Computed values

r²SCAN+rVV10 run on InMe3 adsorbed on fluorinated bixbyite In2O3(111), with 10.1 F per nm², coverage 0.56 per nm², intact (remark: partly dissociated, with a bond stretched by over 18%; the gap nearly closes, so it's sensitive to the cell and method; one of several forms of this termination; at best metastable, as a reacted form is lower in r2SCAN+rVV10) finished: nonlocal correlation contribution to the adsorption energy (dispersion) = -0.36 eV
r2SCAN meta-GGA run on melt-quenched amorphous InGaZnO₄ (quench rate 270 K/ps), O atom (bonded to 1 In, 1 Ga and 2 Zn; 2.76 Å from the defect) at an O vacancy holding one H (charge -1; as H on metal; the missing O was bonded to 1 In, 1 Ga and 2 Zn; nearest metals Ga at 1.9 Å, Zn at 2.1 Å, In at 2.3 Å, Ga at 2.4 Å and Zn at 2.5 Å) (remark: not checked against measurements; a learned potential made the glass; metals trap two of the electrons, and in HSE06 such forms are almost never as stable as charge +1; without the cell's charged background, about 0.2 eV higher per unit of positive charge; with the core hole its sign may differ) finished: initial-state O 1s core-level binding energy shift relative to the O average in the defect-free film = -0.09 eV, initial-state O 1s core-level shift (CLS) from the same atom's binding energy in the pristine structure = 0.03 eV
harmonic transition-state theory on RPBE//rev-vdW-DF2 run on the reaction AlH(CH3)2I* → AlH(CH3)I* + CH3* on Al/Sc-terminated Al3Sc(111) (remark: only an estimate, as no saddle converged; further bonds break past the saddle) finished: log10(kf/s⁻¹) at 200 °C = 2.4, log10(kf/s⁻¹) at 300 °C = 4.3, log10(kf/s⁻¹) at 400 °C = 5.6, log10 of the reverse reaction rate per site in s⁻¹ at unit coverages and 300 °C = 4.8
r²SCAN+rVV10 run on substrate-free HfO₂ film 5 cation layers thick, cut parallel to the (111) plane of the monoclinic P21/c crystal, 1 NH₃(ads) per side per cell, cell area 49 Å² (remark: not checked against measurements) finished: average Bader charge per cation in cation layer 1 from each surface, both sides averaged = 2.62 e, average Bader charge per cation in cation layer 2 from each surface, both sides averaged = 2.65 e, average Bader charge per cation in cation layer 3 from each surface, both sides averaged = 2.65 e
PBE0-D3(BJ) run on gas-phase reaction [BH2(SMe)]2 → 2 BH2(SMe) (remark: not checked against measurements) finished: reaction enthalpy for dissociation at 298 K = 103.5 kJ mol⁻¹, entropy change of the reaction at 298 K and 1 bar = 192 J/(mol K)
ωB97M-V//PBE0-D3(BJ) run on gas-phase reaction Rh(Me-amd)(CO)2 + H2 → RhH(CO)2 + HMe-amd, Me-amd: N,N'-dimethylacetamidinato (remark: not checked against measurements) finished: ΔH(298 K) of reaction = 114.4 kJ mol⁻¹, reaction free energy at 298 K and 1 bar = 94 kJ mol⁻¹, reaction free energy at 500 K and 1 bar = 77 kJ mol⁻¹, reaction free energy at 700 K and 1 bar = 62 kJ mol⁻¹
transition-state theory on ωB97M-V//PBE0-D3(BJ) run on gas-phase reaction AlCl2(OtBu) → AlCl2(OH) + Me2C=CH2 (remark: not checked against measurements) finished: base-10 logarithm of the high-pressure limiting rate constant (in s⁻¹) at 200 °C = -12.1, base-10 logarithm of the high-pressure limiting rate constant (in s⁻¹) at 300 °C = -7.5, base-10 logarithm of the high-pressure limiting rate constant (in s⁻¹) at 400 °C = -4.3
RPBE//r²SCAN+rVV10 run on fluorinated (0001) face of wurtzite-phase ZnO carrying 5.6 bridging fluorine atoms per square nanometer, after adsorbing 7.4 molecules of HF per square nanometer, reaction HF(g) → HF(surface, split or whole), lateral cell area of 1.08 nm² (remark: not checked against measurements; a rebuilt layer, which a real surface needn't reach; the polar slab has an unscreened field) finished: average reaction energy from zero to this coverage = -0.79 eV, mean differential reaction energy over the coverage step from 5.6 per nm² to this coverage = 0.00 eV
transition-state theory on r²SCAN+rVV10 run on pristine Cu(111), reaction RuCp2 → C10H9Ru* + H* (by C-H scission; RuCp2 = bis(cyclopentadienyl)ruthenium) at a full inhibitor layer of acetylacetone (enol) (bound by Hacac → C5H7O2* + ½ H2; 2.7 per nm²), less one molecule per cell,, 1.48 nm² periodic slab, gas held at 10 Pa (remark: not checked against measurements; the inhibitors move aside, over an unknown barrier; with estimated vibrations) finished: Arrhenius activation energy for reaction from the adsorbed state (250 °C) = 1.19 eV, base-10 logarithm of the Arrhenius A factor for reaction from the adsorbed precursor state in s⁻¹ at 250 °C = 12.7, log10 of the first-order rate constant for reaction of the adsorbed species, in s⁻¹, at 250 °C = 1.2, common logarithm of the rate coefficient for the reverse process (per second) at 250 °C = 3.6, log10 γ (γ = reaction probability per collision) at 250 °C = -6.3
r²SCAN+rVV10 run on a shorted capacitor of tetragonal (P4mm) PbTiO3 (001) between IrO2-ended SrIrO3(001) electrodes, 17 cation planes thick, ending in PbO, cubic perovskite SrIrO3 strained to fit the film, abrupt single-domain model (remark: not checked against measurements; a band edge is near the Fermi level in r2SCAN+rVV10, so carriers may spill into the film) finished: out-of-plane electric field E_film (negative if opposed to the polarization P) = -3.4 MV/cm
HSE06 hybrid DFT run on InP, indium interstitial, charge +2, spin 1/2, about Td symmetry, nucleus: P with 4 In at 2.55 Å, 10.55 Å from the atom with the most spin, mean of 12 alike (remark: the isotropic part lacks core polarization) finished: weakest principal phosphorus-31 hyperfine coupling = 6.15 MHz, ³¹P principal hyperfine coupling constant (intermediate in magnitude) = 6.34 MHz, ³¹P principal hyperfine coupling constant (largest in magnitude) = 8.88 MHz
HSE06 on r²SCAN geometries run on amorphous indium gallium zinc oxide with an atomic ratio of In:Ga:Zn = 10:1:1, hydroxyl's O at interstitial H (charge -1; with two electrons trapped on metals) (remark: such values missed their lab check; a learned potential made the glass; most sites may ionize in a larger cell; some sites aren't minima in HSE06; most sites include a lasting rearrangement of the glass; most sites are probably less stable than at charge +1) finished: 17-site mean of the magnitude of C_Q = eQV_zz/h for O-17 = 5.87 MHz, min abs(C_Q) of ¹⁷O over 17 sites = 4.71 MHz, unsigned ¹⁷O QCC (C_Q), max. over 17 sites = 7.07 MHz, 1σ spread in the magnitude of C_Q(¹⁷O) across 17 sites = 0.73 MHz, size of the quadrupole coupling C_Q of ¹⁷O (mean over the 4 sites where it's bonded to 2 In) = 6.17 MHz, average magnitude of C_Q = e²qQ/h for ¹⁷O over the 3 sites with a bonding environment of 2 In and 1 Zn = 5.51 MHz
ωB97X-D3(BJ) run on gas-phase reaction Ru(cymene) + Si(NH2)4 → RuH(NHSi(NH2)3)(cymene), second reactant: a molecular model of an amino group; surface modeled: silicon nitride; cymene: p-cymene (remark: the new group bends back onto the metal, which a surface may not allow) finished: d(H–N) of the broken bond in the product = 2.56 Å, Mayer bond order of the broken H-N bond in the product = 0.00, Ru-H distance in the product (new bond) = 1.61 Å, Mayer bond order of the new Ru-H bond in the product = 0.88, Ru-N distance in the product (new bond) = 2.11 Å, Mayer bond order of the new Ru-N bond in the product = 0.65
CCSD(T)//PBE0-D3(BJ) run on the gas-phase reaction Si(NMe2)3(OEt) → SiH(NMe2)3 + MeCHO (remark: not checked against measurements) finished: ΔH(298 K) of reaction = 184.7 kJ mol⁻¹
B2GP-PLYP-D3(BJ)//ωB97X-D3(BJ) run on the gas-phase dissociative ionization e⁻ + BMeEt → BMe⁺ + C2H5 + 2 e⁻ (remark: not checked against measurements) finished: thermodynamic threshold (T = 0 K) = 11.69 eV
transition-state theory on r²SCAN+rVV10 (no better than guessing on published processes) run on amorphous Si3N4 with 4.3 NH2 and 4.3 NH per nm² versus amorphous SiO2 with 4.1 OH per nm², initial uptake of MoCl5 after the inhibitor acetylacetone (enol) (100 Pa; a full layer wherever it stays), precursor at 10 Pa (remark: this method missed its lab check on sticking probabilities; first steps on ideal surfaces, not a film's selectivity; one patch of a glass that a learned potential made; the limits are for a further step that takes 1 s or no time; the slab has a lower form; this approach missed its lab check on selectivity; uptake on Si3N4 may be too high; uptake on SiO2 may be too low) finished: log₁₀ of uptake rate on Si₃N₄ over SiO₂ (lower limit, 550 °C) = -33.6, log10 of the Si₃N₄/SiO₂ uptake rate ratio, upper limit, at 550 °C = -20.0
rev-vdW-DF2 run on *CHNH → *CNH + *H over W(110) finished: length of the breaking C-H bond in the transition state = 1.59 Å, abs(ν_imag) at the TS, rigid slab = 893 cm-1, Q_ads^TS (Bader, net) = -1.31 e, zero-point energy correction to the forward activation energy = -0.14 eV
DD-PBE0 run on nitrogen substituting for oxygen in amorphous indium gallium zinc oxide (In:Ga:Zn = 4:1:1), O site, host d(O–In) = 2.05, 2.18, 2.26, 2.46 Å, EF = E_CBM, μ = ½E(N₂) and ½E(O₂) (remark: a learned potential made the glass; not checked against measurements, and a related check on crystals missed; one site in one model) finished: defect formation energy, q = +1 = 5.53 eV, defect formation energy, q = -1 = 4.15 eV
harmonic transition-state theory on r²SCAN+rVV10//rev-vdW-DF2 run on CH₃Cl* → CH₃* + Cl* on the Si-terminated tetragonal WSi₂(112) surface (remark: the same calculation in rev-vdW-DF2 missed its lab check on barriers) finished: log10(kf/s⁻¹) at 200 °C = 5.0, log10(kf/s⁻¹) at 300 °C = 6.2, log10(kf/s⁻¹) at 400 °C = 7.0, log10 of the reverse reaction rate per site in s⁻¹ at unit coverages and 300 °C = -16.6, log10 γ at 300 °C, γ = reaction probability per gas-surface collision = -4.9
CCSD(T)//ωB97X-D3(BJ) run on the gas-phase dissociative electron attachment e⁻ + Ni(CO)(N2) → Ni(N2)⁻ (as loosely held pieces) + CO (remark: not checked against measurements; some of this molecule's thresholds have a large triples correction) finished: thermodynamic threshold (T = 0 K) = 1.97 eV
PBEsol + Boltzmann transport run on hcp Ru(0001) roughened by 0.75 monolayer of its own atoms on random lattice sites, 2-sample average, 101 Å² lateral cell (remark: the same calculation in r2SCAN missed its lab check) finished: complement of the specularity parameter, 1 - p (0 for specular scattering) = 0.741, one surface's contribution to (ρ − ρ0)d in a thick film = 5.33 μΩ cm nm
ωB97M-V//ωB97X-D3(BJ) run on gas-phase reaction Al(CH3CH(CH3)O)(CH3)2 + cyclo[OSiH2OSiH2OSiH2] → Al(OSiH2OSiH2OSiH2CH3)(CH3CH(CH3)O)(CH3), second reactant: a molecular model of a siloxane ring of three Si; surface modeled: silica finished: κ_Eck at 100 °C for the highest-lying TS = 1, κ_Eck at 200 °C for the highest-lying TS = 1, κ_Eck at 300 °C for the highest-lying TS = 1, κ_Eck at 400 °C for the highest-lying TS = 1
TASK on r²SCAN geometries run on H-doped InGaZnO₄ (R3m, 1.56% of O sites, 7.7×10²⁰ cm⁻³), crystal with Ga and Zn in separate layers, periodic array of neutral dopants, site beside 1 Ga and 3 Zn, at the undoped r2SCAN lattice, no spin-orbit coupling (remark: not checked against measurements) finished: height of the Fermi level above the conduction band bottom for rigid-band doping of the pure crystal to the same free-electron density = 0.918 eV, rigid-band density of states at the Fermi level of the undoped host at the same electron concentration = 1.5e+21 per eV per cm³
r²SCAN with HSE06 band edges run on rhombohedral Pb₂ZrTiO₆ (R3m, no. 160), ruthenium interstitial (remark: a lower state may be missing; less sure for a partly filled d or f shell; an unsure finite-size correction; the host's gap is unsure) finished: (+5/+4) defect level above the top of the valence band = 1.06 eV, (+5/+4) defect level below the bottom of the conduction band = 2.82 eV
rev-vdW-DF2 run on the reaction SiIN(C(CH3)(NCH(CH3)2))(CH(CH3)2)* → SiN(C(CH3)(NCH(CH3)2))(CH(CH3)2)* + I* on Ni-terminated δ-Ni2Si(100) (axes b < a < c) (remark: the barrier may be too low, as DFT didn't follow the whole path) finished: length of the breaking Si-I bond in the transition state = 3.49 Å, abs(ν_imag) at the TS, rigid slab = 20 cm-1, Q_ads^TS (Bader, net) = 0.22 e, zero-point energy correction to the forward activation energy = 0.00 eV
scalar-relativistic ωB97M-V run on isolated neutral Cl–Te atom pair, lowest potential curve found, separated-atom asymptote set to zero (remark: not checked against measurements) finished: interaction potential at an internuclear distance of 0.6 Å = 947.9 eV, interaction potential at an internuclear distance of 0.7 Å = 567.2 eV, interaction potential at an internuclear distance of 0.8 Å = 353.3 eV, interaction potential at an internuclear distance of 0.9 Å = 230.8 eV, interaction potential at an internuclear distance of 1 Å = 155.2 eV, interaction potential at an internuclear distance of 1.1 Å = 105.6 eV
B2GP-PLYP-D3(BJ)//ωB97X-D3(BJ) run on Rh(PF₃)₂⁺ formation from gas-phase RhH(PF₃)₂ (e⁻ + RhH(PF₃)₂ → Rh(PF₃)₂⁺ + H + 2e⁻) (remark: not checked against measurements) finished: thermodynamic threshold (T = 0 K) = 10.28 eV
DD-RSH-CAM run on alpha-Si3N4 (P31c), interstitial As (remark: a lower state may be missing; a charge may not be stable; this method missed its lab check) finished: (-1/-2) defect level above the top of the valence band = 5.68 eV, (-1/-2) defect level below the bottom of the conduction band = 1.57 eV, (-2/-3) defect level above the top of the valence band = 5.80 eV, (-2/-3) defect level below the bottom of the conduction band = 1.45 eV
r²SCAN-D4//ωB97X-D3(BJ) run on gas-phase ligand exchange between ScBr₃ and AlH(CH₃)₂ to form ScHBr₂ and Al(CH₃)₂Br (remark: not checked against measurements) finished: molar reaction enthalpy ΔrH at T = 298 K = 55.8 kJ mol⁻¹
PBE0-D3(BJ)//ωB97X-D3(BJ) run on gas-phase dissociative ionization e⁻ + RhCp(py) → Rh(py) + Cp⁺ + 2 e⁻, py: pyridine (remark: not checked against measurements) finished: thermodynamic threshold (T = 0 K) = 11.98 eV
r²SCAN+rVV10 run on (0001)-oriented AlN whose top Al sites are 75% OH-covered and otherwise H₂O-covered, etch step *Al + *OH + HF(g) → *Al-F + H2O(g) (HF turning OH into H2O), lateral cell area of 1.00 nm² (remark: the polar slab has an unscreened field; the surface is metastable, as it has a lower form) finished: Al-F distance in the product between the atoms that were meant to bond = 3.53 Å
r2SCAN meta-GGA run on Si substituting for Ru at the coincidence interface of RuAl(110) with N-terminated TiN(111), one solute atom per 1.64 nm², matched at 13:21 surface cells, rotated by 11.3°, TiN strained by 1.7% and -1.2% (remark: not checked against measurements; an idealized interface, with no sites tried inside the TiN; the host has moments that may be an artifact; may not be fully relaxed) finished: bulk-to-free-surface segregation energy of a substitutional solute, bulk RuAl to RuAl fracture surface (negative ⇒ segregation favoured) = -1.51 eV